DFT results

crystal	space group	theory	shear modulus [GPa]	tensile modulus [GPa]	Poisson's ratio	crystal density [g/cm³]	B [GPa]	A^U
AsTeSe3	P21/m	r2SCAN+rVV10	14.1	36.8	0.31	5.56	28.6	2.9